K1 N2 Sb1 (R3̄m) | r2SCAN meta-GGA | calculated density: 5.44 g cm⁻³ | energy relative to competing phases: 397 meV/atom | E_coh: 3.15 eV per atom
Cu1 Hf1 S6 Ta2 (P6₃/mcm) | r2SCAN+rVV10 | calculated density: 7.41 g cm⁻³ | energy relative to competing phases: 102 meV/atom | E_coh: 5.80 eV per atom | electronic DOS g(EF): 0.57 per eV per atom
F4 In1 Li1 (P312) | r2SCAN meta-GGA | calculated density: 4.29 g cm⁻³ | energy relative to competing phases: 60 meV/atom | E_coh: 4.14 eV per atom
Bi2VO5 (I4mm) | r2SCAN+U+rVV10 | calculated density: 8.24 g cm⁻³
Tl2HgS2 (Ibam), no spin | r2SCAN+rVV10 | calculated density: 7.94 g cm⁻³ | E_coh: 2.57 eV per atom
Be1 Eu1 S4 Si1 (I222) | r2SCAN+rVV10 | calculated density: 3.61 g cm⁻³ | energy relative to competing phases: 7 meV/atom | E_coh: 4.75 eV per atom
F3 W1 (P6₃/mcm) | r2SCAN+rVV10 | calculated density: 7.16 g cm⁻³ | energy relative to competing phases: 495 meV/atom | E_coh: 4.81 eV per atom
Rb2TeS2 (Imm2) | r2SCAN+rVV10 | calculated density: 3.84 g cm⁻³ | energy relative to competing phases: 31 meV/atom | E_coh: 3.03 eV per atom
Mo2 S5 W1 (Cm) | r2SCAN+rVV10 | calculated density: 5.75 g cm⁻³ | energy relative to competing phases: 206 meV/atom | E_coh: 5.18 eV per atom
NaPtTe2 (R-3m) | r2SCAN meta-GGA | calculated density: 7.46 g cm⁻³ | electronic DOS g(EF): 0.606 per eV per atom
H6 I1 P1 Si1 (Pmn2₁) | r2SCAN+D4 | calculated density: 1.94 g cm⁻³ | energy relative to competing phases: 33 meV/atom
Be1 F1 Li1 O4 S1 (Cc) | r2SCAN meta-GGA | calculated density: 2.40 g cm⁻³ | E_coh: 4.84 eV per atom
La2CuAuSe4 (P2/c) | r2SCAN+rVV10 | calculated density: 7.34 g cm⁻³ | energy relative to competing phases: 34 meV/atom | E_coh: 4.91 eV per atom
SrCa3B16O28 (Pm) | r2SCAN meta-GGA | calculated density: 3.52 g cm⁻³ | energy relative to competing phases: 6 meV/atom | E_coh: 6.69 eV per atom
Hf1 Ni1 Si1 (Pnma) | r2SCAN meta-GGA | calculated density: 10.18 g cm⁻³ | energy relative to competing phases: -44 meV/atom | E_coh: 6.14 eV per atom | electronic DOS g(EF): 0.122 per eV per atom
Au1 Br1 Mo2 S4 (Pmc2₁) | r2SCAN+rVV10 | calculated density: 5.88 g cm⁻³ | energy relative to competing phases: 31 meV/atom | E_coh: 4.44 eV per atom
Be10Al2C5N2 (R3m) | r2SCAN meta-GGA | calculated density: 2.70 g cm⁻³ | energy relative to competing phases: 27 meV/atom | E_coh: 5.43 eV per atom | electronic DOS g(EF): 0.02 per eV per atom
Ba3 Sb2 (P3̄m1) | r2SCAN+rVV10 | calculated density: 4.95 g cm⁻³ | energy relative to competing phases: 23 meV/atom | E_coh: 3.73 eV per atom
KMnAsO4 (R-3) | r2SCAN meta-GGA | calculated density: 3.50 g cm⁻³ | energy relative to competing phases: 0 meV/atom | E_coh: 4.45 eV per atom
Cs5 Cu1 O2 Se1 (P4/mmm) | r2SCAN+rVV10 | calculated density: 4.40 g cm⁻³ | energy relative to competing phases: 9 meV/atom | E_coh: 3.06 eV per atom
Fe2 N3 Sr1 (Cc) | r2SCAN meta-GGA | calculated density: 5.21 g cm⁻³ | energy relative to competing phases: 152 meV/atom | E_coh: 4.54 eV per atom | electronic DOS g(EF): 0.19 per eV per atom
Ga1 O4 P1 (C222₁) | r2SCAN meta-GGA | calculated density: 3.27 g cm⁻³ | E_coh: 5.24 eV per atom; vs experimental value: density = 3.26 g/cm³ (orthorhombic (pseudotetragonal), metastable modification, X-ray density)
Ba1 Bi1 Cl1 O2 (Cmcm) | r2SCAN meta-GGA | calculated density: 6.22 g cm⁻³ | energy relative to competing phases: -58 meV/atom | E_coh: 4.50 eV per atom
Cr2 K3 O6 V1 (C2/m) | r2SCAN meta-GGA | calculated density: 4.23 g cm⁻³ | E_coh: 4.79 eV per atom